{"formula": "amorphous In-Ga-O with In:Ga = 1:5", "case": "O atom (bonded to 3 Ga; 3.63 Å from the defect) at an O vacancy holding one H (charge -1; as H on metal; the missing O was bonded to 1 In and 2 Ga; nearest metals Ga at 1.8 Å, In at 2.1 Å, Ga at 2.1 Å, Ga at 3.4 Å and Ga at 3.6 Å)", "xc": "DFT (r2SCAN)", "remark": "not checked against measurements; a learned potential made the glass; metals trap two of the electrons, and in HSE06 such forms are almost never as stable as charge +1; without the cell's charged background, about 0.2 eV higher per unit of positive charge; with the core hole its sign may differ", "initial-state O 1s binding-energy shift (relative to its element's mean in the defect-free film) [eV]": 0.34, "initial-state O 1s binding-energy shift (relative to the same atom without the defect) [eV]": 0.07}
{"formula": "amorphous Ga-Zn oxide (Ga:Zn = 2:1)", "case": "O atom (bonded to 2 Ga and 2 Zn; 2.21 Å from the defect) at an O vacancy with two H 3.4 and 5.8 Å away (charge +2; as one H on metal and a hydroxyl; the missing O was bonded to 2 Ga and 1 Zn; the metals nearest to the vacant site are Ga at 1.7 Å, Ga at 2.0 Å, Zn at 2.2 Å, Ga at 3.3 Å and Zn at 3.4 Å)", "xc": "DFT (r2SCAN)", "remark": "not checked against measurements; a learned potential made the glass; includes a lasting rearrangement of the glass; without the cell's charged background, about 0.2 eV higher per unit of positive charge; with the core hole its sign may differ", "initial-state O 1s binding-energy shift (relative to its element's mean in the defect-free film) [eV]": 1.03, "initial-state O 1s binding-energy shift (relative to the same atom without the defect) [eV]": 0.70}
{"formula": "amorphous Ga2O3 (a-Ga2O3)", "case": "O atom (bonded to 3 Ga; to 2 Ga without the defect; 3.09 Å from the defect) at interstitial H (charge -1; as a hydroxyl; nearest metals Ga at 2.4 Å, Ga at 2.5 Å, Ga at 2.8 Å, Ga at 3.0 Å and Ga at 3.0 Å)", "xc": "DFT (r2SCAN)", "remark": "not checked against measurements; a learned potential made the glass; metals trap two of the electrons; includes a lasting rearrangement of the glass; without the cell's charged background, about 0.2 eV higher per unit of positive charge; with the core hole its sign may differ", "initial-state O 1s binding-energy shift (relative to its element's mean in the defect-free film) [eV]": -0.09, "initial-state O 1s binding-energy shift (relative to the same atom without the defect) [eV]": -0.35}
{"formula": "amorphous In-Ga-Zn-O (In:Ga:Zn = 1:3:2)", "case": "O atom (bonded to 2 Ga and 2 Zn; to 2 Ga and 1 Zn without the defect; 3.88 Å from the defect) at interstitial H (charge +1; as a hydroxyl; nearest metals Ga at 2.3 Å, Zn at 2.4 Å, Zn at 2.5 Å, Zn at 2.7 Å and Ga at 2.9 Å)", "xc": "DFT (r2SCAN)", "remark": "not checked against measurements; a learned potential made the glass; includes a lasting rearrangement of the glass; without the cell's charged background, about 0.2 eV higher per unit of positive charge; with the core hole its sign may differ", "initial-state O 1s binding-energy shift (relative to its element's mean in the defect-free film) [eV]": 0.52, "initial-state O 1s binding-energy shift (relative to the same atom without the defect) [eV]": 0.77}
{"formula": "amorphous Ga-Zn-O with Ga:Zn = 1:2", "case": "O atom (bonded to 2 Ga and 1 Zn; 3.76 Å from the defect) at interstitial H (charge -1; as a hydroxyl; nearest metals Ga at 2.3 Å, Ga at 2.5 Å, Ga at 2.5 Å, Zn at 3.0 Å and Zn at 3.5 Å)", "xc": "DFT (r2SCAN)", "remark": "not checked against measurements; a learned potential made the glass; metals trap two of the electrons, and in HSE06 such forms are almost never as stable as charge +1; without the cell's charged background, about 0.2 eV higher per unit of positive charge; with the core hole its sign may differ", "initial-state O 1s binding-energy shift (relative to its element's mean in the defect-free film) [eV]": -0.04, "initial-state O 1s binding-energy shift (relative to the same atom without the defect) [eV]": -0.07}
{"formula": "amorphous In-Ga-Zn-O (In:Ga:Zn = 2:1:2)", "case": "O atom (bonded to 3 In and 1 Ga; 3.87 Å from the defect) at interstitial H (charge -1; as H on metal; nearest metals In at 1.8 Å, In at 2.0 Å, Zn at 2.4 Å, Zn at 2.7 Å and In at 3.2 Å)", "xc": "DFT (r2SCAN)", "remark": "not checked against measurements; a learned potential made the glass; usually not the lowest form at this charge; without the cell's charged background, about 0.2 eV higher per unit of positive charge; with the core hole its sign may differ", "initial-state O 1s binding-energy shift (relative to its element's mean in the defect-free film) [eV]": -0.11, "initial-state O 1s binding-energy shift (relative to the same atom without the defect) [eV]": 0.02}
{"formula": "amorphous Ga-Zn-O with Ga:Zn = 1:1", "case": "O atom (bonded to 2 Ga and 1 Zn; 3.32 Å from the defect) at interstitial H (charge +1; as a hydroxyl; nearest metals Ga at 2.4 Å, Ga at 2.5 Å, Zn at 2.8 Å, Zn at 2.8 Å and Ga at 3.0 Å)", "xc": "DFT (r2SCAN)", "remark": "not checked against measurements; a learned potential made the glass; without the cell's charged background, about 0.2 eV higher per unit of positive charge; with the core hole its sign may differ", "initial-state O 1s binding-energy shift (relative to its element's mean in the defect-free film) [eV]": 0.16, "initial-state O 1s binding-energy shift (relative to the same atom without the defect) [eV]": 0.08}
{"formula": "amorphous In-Zn-O with In:Zn = 2:1", "case": "O atom (bonded to 3 In; 3.72 Å from the defect) at interstitial H (charge -1; as H on metal; nearest metals Zn at 1.6 Å, Zn at 2.4 Å, In at 2.7 Å, In at 3.3 Å and In at 3.4 Å)", "xc": "DFT (r2SCAN)", "remark": "not checked against measurements; a learned potential made the glass; usually not the lowest form at this charge; without the cell's charged background, about 0.2 eV higher per unit of positive charge; with the core hole its sign may differ", "initial-state O 1s binding-energy shift (relative to its element's mean in the defect-free film) [eV]": -0.21, "initial-state O 1s binding-energy shift (relative to the same atom without the defect) [eV]": -0.17}
{"formula": "amorphous Ga-Zn-O with Ga:Zn = 5:1", "case": "O atom (bonded to 3 Ga; 2.45 Å from the defect) at an O vacancy with one H 4.0 Å away (charge +1; as H on metal; the missing O was bonded to 3 Ga; the metals nearest to the vacant site are Ga at 1.7 Å, Ga at 2.1 Å, Ga at 2.4 Å, Ga at 3.0 Å and Ga at 3.4 Å)", "xc": "DFT (r2SCAN)", "remark": "not checked against measurements; a learned potential made the glass; includes a lasting rearrangement of the glass; without the cell's charged background, about 0.2 eV higher per unit of positive charge; with the core hole its sign may differ", "initial-state O 1s binding-energy shift (relative to its element's mean in the defect-free film) [eV]": -0.15, "initial-state O 1s binding-energy shift (relative to the same atom without the defect) [eV]": -0.49}
{"formula": "amorphous In-Ga-O with In:Ga = 1:1", "case": "O atom (bonded to 3 In; 3.19 Å from the defect) at an O vacancy holding one H (charge +1; as H on metal; the missing O was bonded to 3 In and 1 Ga; nearest metals In at 2.0 Å, In at 2.1 Å, Ga at 2.4 Å, In at 2.6 Å and In at 3.8 Å)", "xc": "DFT (r2SCAN)", "remark": "not checked against measurements; a learned potential made the glass; without the cell's charged background, about 0.2 eV higher per unit of positive charge; with the core hole its sign may differ", "initial-state O 1s binding-energy shift (relative to its element's mean in the defect-free film) [eV]": 0.11, "initial-state O 1s binding-energy shift (relative to the same atom without the defect) [eV]": -0.08}
{"formula": "amorphous In-Zn-O with In:Zn = 1:2", "case": "O atom (bonded to 1 In and 3 Zn; 3.58 Å from the defect) at an O vacancy (charge 0; the missing O was bonded to 2 In and 2 Zn; nearest metals In at 1.7 Å, Zn at 2.1 Å, Zn at 2.4 Å, In at 2.6 Å and Zn at 3.2 Å)", "xc": "DFT (r2SCAN)", "remark": "not checked against measurements; a learned potential made the glass; it may ionize in a larger cell; with the core hole its sign may differ", "initial-state O 1s binding-energy shift (relative to its element's mean in the defect-free film) [eV]": 0.01, "initial-state O 1s binding-energy shift (relative to the same atom without the defect) [eV]": -0.01}
{"formula": "amorphous In-Ga-Zn-O (In:Ga:Zn = 2:3:1)", "case": "O atom (bonded to 2 In, 1 Ga and 1 Zn; to 2 In and 2 Ga without the defect; 1.62 Å from the defect) at an O vacancy (charge +2; the missing O was bonded to 1 In, 2 Ga and 1 Zn; nearest metals In at 2.0 Å, Ga at 2.0 Å, Zn at 2.2 Å, Ga at 2.4 Å and Ga at 3.4 Å)", "xc": "DFT (r2SCAN)", "remark": "not checked against measurements; a learned potential made the glass; includes a lasting rearrangement of the glass; without the cell's charged background, about 0.2 eV higher per unit of positive charge; with the core hole its sign may differ", "initial-state O 1s binding-energy shift (relative to its element's mean in the defect-free film) [eV]": 0.04, "initial-state O 1s binding-energy shift (relative to the same atom without the defect) [eV]": -0.18}
{"formula": "amorphous In-Ga-Zn-O (In:Ga:Zn = 1:4:1)", "case": "O atom (bonded to 1 In and 2 Ga; 3.72 Å from the defect) at an O vacancy holding one H (charge +1; as H on metal; the missing O was bonded to 1 In and 3 Ga; nearest metals Ga at 1.9 Å, Ga at 2.1 Å, Ga at 2.5 Å, In at 2.5 Å and Ga at 3.2 Å)", "xc": "DFT (r2SCAN)", "remark": "not checked against measurements; a learned potential made the glass; without the cell's charged background, about 0.2 eV higher per unit of positive charge; with the core hole its sign may differ", "initial-state O 1s binding-energy shift (relative to its element's mean in the defect-free film) [eV]": -0.27, "initial-state O 1s binding-energy shift (relative to the same atom without the defect) [eV]": 0.27}
{"formula": "amorphous In-Zn-O with In:Zn = 1:5", "case": "O atom (bonded to 1 In and 2 Zn; to 1 In and 3 Zn without the defect; 2.73 Å from the defect) at an O vacancy holding two H (charge 0; as two H on metals; the missing O was bonded to 4 Zn; nearest metals Zn at 1.7 Å, Zn at 2.0 Å, Zn at 2.1 Å, Zn at 2.6 Å and In at 3.1 Å)", "xc": "DFT (r2SCAN)", "remark": "not checked against measurements; a learned potential made the glass; with the core hole its sign may differ", "initial-state O 1s binding-energy shift (relative to its element's mean in the defect-free film) [eV]": 0.02, "initial-state O 1s binding-energy shift (relative to the same atom without the defect) [eV]": 0.00}
{"formula": "amorphous In-Ga-Zn-O (In:Ga:Zn = 3:1:2)", "case": "O atom (neighbours Ga at 1.85 Å (which has 4 O), Zn at 1.96 Å (3 O), In at 2.06 Å (5 O), Zn at 2.43 Å (6 O); 2.9 Å from the defect) at an O vacancy holding two H (charge 0; as two H on metals; the missing O was bonded to 1 In and 2 Zn; nearest metals Zn at 2.0 Å, In at 2.0 Å, Zn at 2.3 Å, In at 3.2 Å and Ga at 3.5 Å)", "xc": "DFT (r2SCAN)", "remark": "not checked against measurements; a learned potential made the glass; with the core hole its sign may differ", "initial-state O 1s binding-energy shift (relative to its element's mean in the defect-free film) [eV]": 0.36, "initial-state O 1s binding-energy shift (relative to the same atom without the defect) [eV]": 0.22}
{"formula": "amorphous In-Ga-Zn-O (In:Ga:Zn = 1:1:4)", "case": "O atom (of a hydroxyl; neighbours Zn at 2.05 Å (which has 4 O), Zn at 2.08 Å (4 O), In at 2.48 Å (5 O); H at 0.968 Å; 0.97 Å from the defect) at an O vacancy holding two H (charge +2; as one H on metal and a hydroxyl; the missing O was bonded to 1 In, 1 Ga and 2 Zn; nearest metals Ga at 1.9 Å, Zn at 2.0 Å, In at 2.6 Å, Ga at 3.3 Å and Zn at 3.5 Å)", "xc": "DFT (r2SCAN)", "remark": "not checked against measurements; a learned potential made the glass; the structure isn't a minimum in HSE06; without the cell's charged background, about 0.2 eV higher per unit of positive charge; with the core hole its sign may differ", "initial-state O 1s binding-energy shift (relative to its element's mean in the defect-free film) [eV]": 1.23, "initial-state O 1s binding-energy shift (relative to the same atom without the defect) [eV]": 1.35}